First-principles data

Task: estimate the r2SCAN+rVV10 result for C$_5$H$_4$ClIN$_4$O in P2$_1$/c, No. 14.
Answer: I quadrupolar coupling constant C$_Q$ (absolute value) 1896 MHz, I NQR frequency ν$_{NQR}$ (highest line) 566 MHz, electric field gradient V$_{zz}$ at Cl 35.0 ×10²¹ V/m², electric field gradient asymmetry η at the chlorine nucleus 0.21, Cl quadrupolar coupling constant C$_Q$ (absolute value) 69.1 MHz and Cl NQR frequency ν$_{NQR}$ (highest line) 34.8 MHz

Task: estimate the HSE06 result for La$_4$CSe$_2$S in P2/m, No. 10.
Answer: calculated bandgap energy 0.0 eV